{"compound": "cubic perovskite BaSiO3", "method": "DFT-LDA", "Poisson's ratio (Hill average)": 0.224, "longitudinal speed of sound in a polycrystal [km/s]": 7.825, "transverse speed of sound in a polycrystal [km/s]": 4.668, "elastic Debye temperature [K]": 702.8}
{"compound": "Mg3TlN", "space_group": "Pm-3m", "method": "DFT (PBEsol)", "Poisson's ratio (Hill average)": 0.246, "longitudinal speed of sound in a polycrystal [km/s]": 4.798, "transverse speed of sound in a polycrystal [km/s]": 2.784, "elastic Debye temperature [K]": 360.9}
{"compound": "Hf3ZrCN3", "space_group": "Pm-3m", "method": "DFT-LDA", "Poisson's ratio (Hill average)": 0.232, "longitudinal speed of sound in a polycrystal [km/s]": 6.670, "transverse speed of sound in a polycrystal [km/s]": 3.939, "elastic Debye temperature [K]": 576.7}
{"compound": "MoIn4", "space_group": "Im-3m", "method": "HISS", "Poisson's ratio (Hill average)": 0.215, "longitudinal speed of sound in a polycrystal [km/s]": 4.729, "transverse speed of sound in a polycrystal [km/s]": 2.850, "elastic Debye temperature [K]": 319.8}
{"compound": "ZrWV4", "space_group": "F-43m", "method": "DFT (PBEsol)", "Poisson's ratio (Hill average)": 0.429, "longitudinal speed of sound in a polycrystal [km/s]": 5.155, "transverse speed of sound in a polycrystal [km/s]": 1.815, "elastic Debye temperature [K]": 250.1}
{"compound": "NbOsSb", "space_group": "F-43m", "method": "DFT (PBEsol)", "Poisson's ratio (Hill average)": 0.331, "longitudinal speed of sound in a polycrystal [km/s]": 5.100, "transverse speed of sound in a polycrystal [km/s]": 2.564, "elastic Debye temperature [K]": 317.8}
{"compound": "V6RhPd", "space_group": "Pm-3", "method": "DFT (PBEsol)", "Poisson's ratio (Hill average)": 0.308, "longitudinal speed of sound in a polycrystal [km/s]": 6.675, "transverse speed of sound in a polycrystal [km/s]": 3.517, "elastic Debye temperature [K]": 494.7}
{"compound": "BeO2", "space_group": "Pa-3", "method": "HSE06 hybrid DFT", "Poisson's ratio (Hill average)": 0.195, "longitudinal speed of sound in a polycrystal [km/s]": 11.26, "transverse speed of sound in a polycrystal [km/s]": 6.933, "elastic Debye temperature [K]": 1224}
{"compound": "Nb2PtAu", "space_group": "Cmmm", "method": "DFT (PBEsol)", "Poisson's ratio (Hill average)": 0.307, "longitudinal speed of sound in a polycrystal [km/s]": 4.988, "transverse speed of sound in a polycrystal [km/s]": 2.633, "elastic Debye temperature [K]": 345.3}
{"compound": "TaIrSi", "space_group": "F-43m", "method": "DFT (PBEsol)", "Poisson's ratio (Hill average)": 0.328, "longitudinal speed of sound in a polycrystal [km/s]": 5.170, "transverse speed of sound in a polycrystal [km/s]": 2.617, "elastic Debye temperature [K]": 339.2, "hole mass (harmonic mean over directions) [m_e]": 0.685}
{"compound": "ScZr2N", "space_group": "Cmmm", "method": "DFT (PBEsol)", "Poisson's ratio (Hill average)": 0.323, "longitudinal speed of sound in a polycrystal [km/s]": 5.456, "transverse speed of sound in a polycrystal [km/s]": 2.790, "elastic Debye temperature [K]": 357.0}
{"compound": "Ca4Au4BiSb3", "space_group": "P-43m", "method": "DFT (PBEsol)", "Poisson's ratio (Hill average)": 0.294, "longitudinal speed of sound in a polycrystal [km/s]": 3.561, "transverse speed of sound in a polycrystal [km/s]": 1.924, "elastic Debye temperature [K]": 217.2}